Computed values

FeCl2 (space group C2/m, #12), in the unit cell of MnCl2
functional: rev-vdW-DF2
average nearest-neighbor distance ⟨dNN⟩: 2.472 Å
average Fe-site bond length (6 nearest neighbors): 2.487 Å

V3In3N8 (space group P-6, #174), -2.4% biaxial strain in (0001), no Poisson relaxation
functional: DFT-PBE
average nearest-neighbor distance ⟨dNN⟩: 1.846 Å
shortest V nearest-neighbour distance: 1.723 Å
d_max from V to its first coordination shell: 1.862 Å